Crystal; Method; Remark; Thermochemical threshold energy at 0 K [eV]
polar dissociation of an isolated PH2 molecule to PH⁺ and H⁻ by electron impact; r²SCAN-D4//ωB97X-D3(BJ); not checked against measurements; 12.96
dissociative (e,2e) reaction of gas-phase TiCl3(OSiH3) leading to neutral TiCl3 and structurally rearranged SiH3O⁺; PBE0-D3(BJ)//ωB97X-D3(BJ); not checked against measurements; 10.85